Task: estimate the harmonic transition-state theory on RPBE//rev-vdW-DF2 result for the reaction CH3OH* → CH2OH* + H* on Ru(0001) precovered with 5.9 CH3 per nm² (1.02 nm² cell) (remark: the reactant is unbound in this method, so this means little).
Answer: decadic logarithm of the forward rate coefficient in s⁻¹ at 200 °C 3.7, decadic logarithm of the forward rate coefficient in s⁻¹ at 300 °C 5.1 and decadic logarithm of the forward rate coefficient in s⁻¹ at 400 °C 6.2